Relaxed structures from a DFT study of one Re atom on free-standing monolayer 1T-TiS2 with one S vacancy in the upper face

They can include metastable forms and reference structures, such as a clean host or a free molecule. Learned potentials proposed many of the starting structures, and made any amorphous part.

A slab (ReS31Ti16, net moment 3 μB), relaxed in r2SCAN+rVV10:
48
Lattice="13.645 0 0 -6.8225 11.8169 0 0 0 17" pbc="T T F"
S -0.204 2.167 6.658
S -5.177 10.596 6.887
S 3.507 2.16 7.098
S 5.105 10.786 7.098
S 10.164 2.049 7.239
S 1.743 4.962 7.248
S 6.82 7.671 7.152
S 6.834 2.012 7.302
S -1.71 4.931 7.335
S 5.184 4.951 7.34
S -3.436 7.839 7.298
S 3.379 7.849 7.255
S -0.044 7.913 7.288
S -1.76 10.881 7.276
S 1.663 10.89 7.262
S 8.566 4.864 7.38
Ti 1.55 0.965 7.683
Ti 12.075 1.019 8.312
Ti 6.777 9.576 8.294
Ti 5.165 1.131 8.601
Ti 0.131 3.807 8.582
Ti -3.51 9.905 8.602
Ti 3.39 9.88 8.576
Ti 8.584 0.955 8.747
Ti 10.31 3.848 8.75
Ti 3.35 3.961 8.666
Ti -1.658 6.822 8.721
Ti 5.049 6.833 8.732
Ti 8.651 6.856 8.742
Ti 1.671 6.982 8.69
Ti -0.108 9.889 8.691
Ti 6.849 4.002 8.818
S 2.718 0.168 9.762
Re 0.628 1.425 9.85
S 5.189 8.957 9.943
S 10.383 0.004 9.953
S 8.385 8.931 9.95
S 6.755 0.057 10.074
S -1.454 2.683 10.065
S 5.079 2.906 10.107
S -0.001 5.905 10.075
S 3.384 5.986 10.118
S 1.697 8.926 10.052
S -1.819 8.977 10.055
S 8.599 2.934 10.166
S -3.381 5.905 10.162
S 6.804 5.92 10.161
S 1.783 3.364 10.342

A slab (ReS31Ti16, net moment 1 μB), relaxed in r2SCAN+rVV10:
48
Lattice="13.645 0 0 -6.8225 11.8169 0 0 0 17" pbc="T T F"
S 3.649 2.249 6.692
S -5.383 10.512 6.767
S 6.877 1.975 7.007
S 8.481 4.837 6.987
S 1.679 4.907 7.043
S 5.114 4.929 7.049
S -3.467 7.774 6.958
S 6.762 7.763 7.008
S -0.098 7.865 7.011
S -1.858 10.911 6.958
S -1.694 4.844 7.133
S 3.316 7.941 7.058
S 1.682 10.802 7.098
S 10.312 1.871 7.197
S -0.052 1.862 7.38
Ti 2.093 0.788 7.452
Ti 5.225 1.103 8.332
Ti -3.466 9.69 8.262
Ti 10.066 4.021 8.409
Ti -1.735 6.821 8.435
Ti 4.99 6.848 8.408
Ti 8.498 6.784 8.436
Ti 1.611 6.896 8.442
Ti -0.254 9.861 8.374
Ti 8.542 0.962 8.502
Ti 3.308 3.89 8.478
Ti 6.736 3.995 8.491
Ti 6.965 9.511 8.519
Ti 0.114 4.096 8.581
Ti 3.02 9.672 8.66
Ti 11.83 1.117 8.89
S 2.971 0.288 9.518
Re 0.918 1.612 9.499
S 5.035 8.877 9.742
S 6.648 0.013 9.822
S 5.098 2.918 9.842
S 3.372 5.991 9.849
S -1.876 8.897 9.818
S 8.536 2.954 9.881
S 10.205 5.845 9.887
S 6.757 5.879 9.878
S -0.09 6.037 9.942
S 8.583 8.762 9.877
S 6.533 11.479 9.896
S 1.435 8.823 9.965
S 3.267 11.714 9.964
S -1.27 2.839 10.226
S 1.887 3.52 10.308

A slab (ReS31Ti16, net moment 3 μB), relaxed in r2SCAN+rVV10:
48
Lattice="13.645 0 0 -6.8225 11.8169 0 0 0 17" pbc="T T F"
S -0.112 2.163 6.247
S 7.011 2.1 6.536
S 3.514 1.98 6.619
S 10.225 2.073 6.577
S -1.671 4.983 6.684
S 1.777 4.982 6.669
S 5.21 5.017 6.7
S 8.61 4.973 6.72
S -3.356 7.764 6.661
S 0.08 7.88 6.717
S 1.81 10.833 6.685
S 3.504 7.916 6.754
S 5.296 10.755 6.835
S -1.726 10.855 6.758
S 6.89 7.996 6.928
S -5.05 10.834 6.95
Ti 1.452 1.21 7.602
Ti 12.002 1.045 7.84
Ti 5.438 1.187 7.805
Ti 0.049 3.981 7.993
Ti 3.551 4 7.97
Ti -3.33 9.535 7.986
Ti 8.708 1 8.057
Ti 6.929 4.022 8.147
Ti 10.26 3.954 8.11
Ti 1.814 6.957 8.129
Ti 0.05 9.902 8.068
Ti -1.554 6.827 8.161
Ti 8.52 6.853 8.216
Ti 5.22 6.993 8.213
Ti 3.49 9.893 8.163
Ti 6.932 10.108 8.605
S 6.844 0.093 9.395
S 1.7 2.873 9.426
S 5.147 2.886 9.412
S 10.325 0.089 9.47
S -1.58 2.903 9.516
S 8.604 2.963 9.512
S 3.448 5.845 9.514
S -3.311 5.862 9.547
S 0.084 5.86 9.524
S -1.638 8.888 9.497
S 1.737 8.898 9.529
S 6.851 5.912 9.632
S -4.885 8.838 9.62
Re 0.066 1.204 9.663
S 5.087 8.88 9.673
S 7.044 11.152 10.753

A slab (ReS31Ti16, net moment 1 μB), relaxed in r2SCAN+rVV10:
48
Lattice="13.645 0 0 -6.8225 11.8169 0 0 0 17" pbc="T T F"
S 5.299 10.446 6.717
S 10.047 2.277 6.764
S 6.96 2.117 7.006
S -3.31 7.698 6.97
S -4.986 10.816 7.015
S -1.609 4.93 7.143
S 3.519 7.791 7.128
S 0.139 7.877 7.134
S -1.63 10.913 7.134
S 1.9 10.88 7.069
S -0.111 2.073 7.234
S 1.787 4.921 7.25
S 5.177 4.918 7.202
S 8.569 4.947 7.151
S 6.899 7.763 7.168
S 3.481 1.935 7.267
Ti 11.556 0.717 7.447
Ti -3.302 9.527 8.223
Ti 1.618 0.963 8.3
Ti 8.628 1.098 8.425
Ti 5.474 1.159 8.375
Ti 3.512 9.683 8.418
Ti 6.933 9.875 8.41
Ti 10.363 3.957 8.547
Ti 0.099 9.916 8.456
Ti 3.586 4 8.587
Ti 8.601 6.788 8.593
Ti -1.568 6.903 8.561
Ti 1.778 6.874 8.601
Ti 5.265 6.905 8.634
Ti 6.977 4.002 8.65
Ti -0.003 4.125 8.681
Re -0.771 1.487 9.43
S 10.776 0.239 9.574
S -4.904 8.895 9.796
S -1.661 8.979 9.84
S 6.961 0.047 9.853
S 5.23 8.942 9.899
S 1.863 8.987 9.908
S 1.433 2.663 10.012
S 5.16 2.871 9.99
S 8.66 2.918 9.96
S 3.496 5.871 10.026
S -3.314 5.963 9.961
S 6.909 5.942 10.064
S 0.113 6.09 10.064
S -6.251 11.528 10.106
S -1.735 3.401 10.283

A slab (ReS31Ti16, net moment 3 μB), relaxed in r2SCAN+rVV10:
48
Lattice="13.645 0 0 -6.8225 11.8169 0 0 0 17" pbc="T T F"
S 0.001 2.648 6.441
Re 0.001 0.772 7.528
S -1.828 4.937 7.531
S 1.828 4.935 7.536
S 6.822 7.755 7.491
S 3.499 1.953 7.648
S 10.144 1.953 7.642
S -3.417 7.88 7.624
S -0.001 7.883 7.588
S 3.418 7.88 7.628
S -5.155 10.892 7.566
S 5.155 10.893 7.565
S 6.822 1.957 7.73
S 5.154 4.895 7.669
S 8.489 4.898 7.664
S -1.696 10.838 7.676
S 1.696 10.838 7.676
Ti -0.002 3.701 8.577
Ti 6.822 9.604 8.737
Ti 10.221 3.952 9.046
Ti -1.664 6.844 8.985
Ti 1.648 6.831 8.982
Ti -0.004 9.82 9.044
Ti 1.941 1.056 9.089
Ti 11.699 1.054 9.082
Ti 3.432 3.944 9.059
Ti 5.043 6.848 9.057
Ti 8.597 6.849 9.056
Ti -3.372 9.826 9.07
Ti 3.365 9.828 9.064
Ti 5.189 0.966 9.167
Ti 8.447 0.975 9.161
Ti 6.824 3.953 9.176
S -1.634 2.973 10.325
S 1.624 2.973 10.33
S -0.004 5.777 10.272
S -1.723 8.817 10.442
S 1.716 8.817 10.434
S 5.211 8.906 10.357
S 8.427 8.908 10.359
S 5.091 2.958 10.533
S 8.545 2.955 10.53
S -3.401 5.914 10.457
S 3.389 5.915 10.457
S 6.819 5.939 10.472
S -3.415 11.748 10.534
S 3.411 11.747 10.529
S -0.005 11.752 10.559

A slab (S31Ti16), relaxed in r2SCAN+rVV10:
47
Lattice="13.645 0 0 -6.8225 11.8169 0 0 0 17" pbc="T T F"
S 3.359 1.944 7.047
S -1.742 4.897 7.024
S 1.698 4.894 7.003
S 8.479 4.901 7.016
S -3.456 7.863 7.025
S -0.038 7.858 7.025
S -1.737 10.848 7
S -0.107 1.91 7.116
S 6.811 1.949 7.06
S 10.275 1.917 7.132
S 5.088 4.929 7.065
S 3.372 7.927 7.122
S 6.796 7.943 7.138
S -5.225 10.772 7.115
S 1.728 10.776 7.115
Ti 5.078 0.968 8.446
Ti 0.018 3.988 8.432
Ti 10.145 3.971 8.412
Ti 1.621 6.797 8.443
Ti 8.512 6.809 8.423
Ti -1.745 6.877 8.382
Ti -3.357 9.841 8.438
Ti -0.136 9.827 8.443
Ti 8.494 0.943 8.494
Ti 1.673 0.962 8.466
Ti 3.383 3.918 8.459
Ti 6.748 3.899 8.488
Ti 5.067 6.895 8.505
Ti 11.925 1.269 8.723
Ti 3.083 9.666 8.701
Ti 7.064 9.699 8.728
S 10.195 5.887 9.847
S 5.077 8.913 9.835
S 3.43 11.765 9.833
S 1.677 2.948 9.862
S 5.073 2.933 9.874
S 8.491 2.948 9.863
S -0.069 5.894 9.865
S 3.36 5.875 9.874
S 6.795 5.884 9.869
S -1.752 8.809 9.872
S -3.432 11.805 9.866
S -0.058 11.799 9.871
S 6.756 11.783 9.864
S -1.75 3.093 9.992
S -5.021 8.759 9.998
S 1.523 8.759 10
